Calculations on TaAlC$_2$ (P4/mmm) (using the HfAlC$_2$ cell parameters) with PBEsol yield a lowest optical phonon at the zone centre (negative if imaginary) of 106.0 cm⁻¹.
With PET-MAD-S 1.6 (machine-learned potential), we obtain for W$_3$Ge$_5$As (C2) a lowest optical phonon at the zone centre (negative if imaginary) of 97.24 cm⁻¹.